First-principles data

[HSEsol] Ta4WC2N3 (P3m1): density of states within about 0.4 eV of the Fermi energy = 0.223 states/eV per atom
[OFR2] Co7Ni2Cu (P3m1), Mn substituting for Co (site 5 of 7), 3.57% Mn: density of states within about 0.4 eV of the Fermi energy = 0.890 states/eV per atom, spin polarization near EF = -54.46 %, total spin moment ms of the cell = 52.53 Bohr magnetons, largest single-site spin moment (m_max) = 2.845 Bohr magnetons